DFT results

Compound, Symmetry, experimental value, Theory, Result
VAlO4, "Cmcm, #63", -, r²SCAN+U, density 3.65 g/cm³; energy above competing phases 21 meV/atom
AuAc, "Cmcm, #63", -, DFT (r2SCAN), density 11.49 g/cm³; cohesive energy 4.37 eV/atom; states at Fermi level 0.606 per eV per atom
VMg2BiO6, "Cmcm, #63", "density = 5.093 g/cm³ (single crystal, calculated from X-ray cell, single-crystal X-ray diffraction)", DFT (r2SCAN), density 5.07 g/cm³; energy above competing phases 6 meV/atom; cohesive energy 5.22 eV/atom
CrFeSr2O5, "Pmc21, #26", -, r²SCAN+U, density 5.01 g/cm³; energy above competing phases 21 meV/atom